Simulation summary

CaF2-type nickel disilicide by DFT-PBE => lowest Γ-point phonon frequency excluding acoustic modes (imaginary reported as negative) 300.1 cm⁻¹